First-principles data

Within r2SCAN+rVV10, hexagonal BN(0001) grown on Pb$_2$OClF(001) is found to have a work per unit area to separate the interface into two free surfaces of 0.27 J m⁻², a shortest distance across the interface of 2.51 Å and an interface dipole of -0.16 eV.
P42/mnm SnO2(110) on Pnma SrY2O4(001) was studied in r2SCAN+rVV10 with HSE06 band edges, where its barrier height for holes going from SnO$_2$ to SrY$_2$O$_4$ equals -1.05 eV and its barrier height for electrons going from SrY$_2$O$_4$ to SnO$_2$ equals -3.49 eV.